First-principles data

## WSiO4 in No. 119
mBJ results
remark: doubtful
direction-averaged hole mass mh (harmonic mean): 4.410 m_e

## HfGeO4 in No. 115
AM05 results
remark: doubtful
direction-averaged hole mass mh (harmonic mean): 1.647 m_e

## PbGeTi2O6 in No. 123, on the lattice of PbGeHf2O6
PBEsol results
remark: doubtful
direction-averaged hole mass mh (harmonic mean): 1.136 m_e

## SnSSe in No. 9
PBEsol results
remark: doubtful
direction-averaged hole mass mh (harmonic mean): 0.431 m_e

## W4SeTe7 in No. 6
LDA results
remark: doubtful
direction-averaged hole mass mh (harmonic mean): 1.314 m_e

## TiZrPb2O6 in No. 99, -1% biaxial strain in the (001) plane
PBEsol results
direction-averaged hole mass mh (harmonic mean): 0.497 m_e
strain energy per atom: 1.384 meV/atom
mean in-plane stress (negative in compression): -1.533 GPa

## Pb2SnTiO6 in R3m, -0.8% uniaxial strain along [0001]
PBE results
direction-averaged hole mass mh (harmonic mean): 0.837 m_e
strain energy per atom: 0.536 meV/atom
σ (uniaxial, tension positive): -1.396 GPa

## Ti3SiO8 in No. 12
r2SCAN results
direction-averaged hole mass mh (harmonic mean): 2.116 m_e

## Li3AlH6 in R-3
MS2 results
direction-averaged hole mass mh (harmonic mean): 1.102 m_e

## Ta2PbO6 in No. 146
PBE results
direction-averaged hole mass mh (harmonic mean): 2.390 m_e

## cubic TiBaO3 in No. 221, +1% uniaxial strain along [110], other dimensions held
r2SCAN results
remark: doubtful
direction-averaged hole mass mh (harmonic mean): 1.198 m_e

## SnCs2Se3 in No. 12
PBEsol results
remark: doubtful
direction-averaged hole mass mh (harmonic mean): 1.414 m_e

## h-BN, +1.5% uniaxial strain along [1-100]
rVV10 results
remark: doubtful
direction-averaged hole mass mh (harmonic mean): 1.062 m_e

## SnGeSeTe in No. 31
rev-vdW-DF2 results
remark: doubtful: the gap is so narrow that the bands may be inverted
direction-averaged hole mass mh (harmonic mean): 0.185 m_e

## NbTaLi2O6 in No. 5, +1% uniaxial strain along [010]
WC results
remark: doubtful
direction-averaged hole mass mh (harmonic mean): 1.432 m_e

## Mo3WTe8 in No. 44, +2% biaxial strain in the (010) plane, other dimensions held
rev-vdW-DF2 results
direction-averaged hole mass mh (harmonic mean): 1.308 m_e
strain energy per atom: 9.257 meV/atom
mean in-plane stress (negative in compression): 2.897 GPa

## Rb5Cs3O4 in No. 160
r2SCAN results
remark: doubtful
direction-averaged hole mass mh (harmonic mean): 5.440 m_e

## InS, two-dimensional crystal, +2.4% uniaxial strain along a shortest lattice vector, other dimensions held
AM05 results
remark: doubtful
direction-averaged hole mass mh (harmonic mean): 3.421 m_e

## Al2Ga3PSb4 in No. 44
PBEsol results
remark: doubtful: the gap is so narrow that the bands may be inverted
direction-averaged hole mass mh (harmonic mean): 0.080 m_e

## K5PH2 in No. 123
PBE+D3 results
direction-averaged hole mass mh (harmonic mean): 1.134 m_e

## CaPbZr2O6 in Amm2, at 16 GPa
PBEsol results
direction-averaged hole mass mh (harmonic mean): 0.500 m_e

## TiHfS2Se2 in No. 5
PW91 results
direction-averaged hole mass mh (harmonic mean): 0.931 m_e

## In2GaAlS6 in P-6m2
revPBE+D3(BJ) results
direction-averaged hole mass mh (harmonic mean): 0.836 m_e

## Ti2ScKO6 in No. 38
LDA results
direction-averaged hole mass mh (harmonic mean): 1.661 m_e

## Ti3HfO8 in No. 12, +1.5% uniaxial strain along [001]
r2SCAN results
direction-averaged hole mass mh (harmonic mean): 2.785 m_e
strain energy per atom: 1.205 meV/atom
σ (uniaxial, tension positive): 2.390 GPa

## Li4Cl3Br in No. 12, -2.4% biaxial strain in the (010) plane
r2SCAN results
remark: doubtful
direction-averaged hole mass mh (harmonic mean): 1.173 m_e

## SnZr2HfO8 in No. 38
mBJ results
remark: doubtful
direction-averaged hole mass mh (harmonic mean): 1.905 m_e

## YLuO3 in R32
r2SCAN results
remark: doubtful
direction-averaged hole mass mh (harmonic mean): 1.562 m_e

## elpasolite AlLiNa2H6, +2% uniaxial strain along [110]
PBEsol results
remark: doubtful
direction-averaged hole mass mh (harmonic mean): 0.600 m_e

## Sn2Zn2GeO8 in No. 12, on the lattice of Cd2Sn2GeO8
TPSS results
remark: doubtful
direction-averaged hole mass mh (harmonic mean): 4.648 m_e

## Sn2GeSiO8 in No. 10, +1.5% biaxial strain in the (001) plane
r²SCAN+D3(BJ) results
direction-averaged hole mass mh (harmonic mean): 1.581 m_e

## InNaF4 in No. 166
PBEsol results
remark: doubtful
direction-averaged hole mass mh (harmonic mean): 5.448 m_e